DFT results

1. monoclinic SrB$_{2}$Se$_{2}$S$_{2}$ in No. 9: DFT (r2SCAN) heat of formation -0.96 eV per atom
2. monoclinic CsAuCl$_{3}$ in No. 10: rev-vdW-DF2 heat of formation -1.16 eV per atom
3. LiHg(BF4)F2 in P1: DFT (r2SCAN) heat of formation -2.60 eV per atom
4. tetragonal RbCu$_{6}$P$_{2}$ in No. 123: r2SCAN+rVV10 heat of formation -0.17 eV per atom